Q: What does RPBE on rescaled rev-vdW-DF2 geometries give for inward oxygen diffusion at TaSi$_2$(10-12) (Si-terminated) (the most weakly bound atom of an adsorbed layer of 4.9 O atoms/nm² (5 per cell), with the others left on the surface, from its most stable site on the surface to that up to 2.15 Å deep) (remark: not checked against measurements; the saddle leads to a state with a displaced host atom)?
A: The overall classical barrier height (ZPE excluded) is 1.56 eV.